Computed values

HSE06 ΔSCF run on SiO₂ on the Si₃N₄ substrate, added As atom (bonded to 1 N at 1.81 Å, 1 O at 1.90 Å and 1 Si at 2.51 Å; at the interface) at a Si dangling bond (backed by two N and one O) with As in place of the Si (charge -2; at the interface) in a stack (remark: atoms' shifts narrowly missed their lab check; one small model of the interface) finished: difference of the As 3d binding energy from that of gaseous AsH3 (the solid's counted from the valence band maximum of amorphous Si3N4, and the gas's from the vacuum level) = -9.89 eV
PBEsol ΔSCF on HSE06 geometries run on SiO₂/4H-SiC (polar faces), added As atom (bonded to 3 O at 1.75 to 1.83 Å; 4.7 Å into the amorphous SiO2 from the interface at the Si face (0001) of 4H-SiC) at a Si dangling bond (backed by three O) with As in place of the Si (charge 0; 4.7 Å into the amorphous SiO2 from the interface at the Si face (0001) of 4H-SiC) in a stack (remark: atoms' shifts narrowly missed their lab check; one small model of the interface) finished: difference of the As 3d binding energy from that of gaseous AsH3 (the solid's counted from the valence band maximum of 4H-SiC, and the gas's from the vacuum level) = -5.54 eV